Simulation summary

According to r2SCAN, a regular O atom (as a self-trapping site) near the interface of amorphous Al2O3 on amorphous InGa3Zn2O8 (3.8 Å from interface 2 in a-Al2O3, coordinated by 2 Al) (remark: one site in one model; shallow levels aren't counted) has an equilibrium trap charge state with E_F at E_v of a-InGa3Zn2O8 of 1 e and a stable charge state at the CBM of amorphous InGa3Zn2O8 of 0.00 e.